Calculated properties

compound	space group	method	remark	maximum atomic magnetic moment μ_max [Bohr magnetons]	net magnetization [T]	energy change from FM to the most stable non-FM ordering [meV per magnetic atom]
KCa6O6(O2)	P21/m	DFT (r2SCAN)	the magnetic order is undecided	0.34	0.05	-1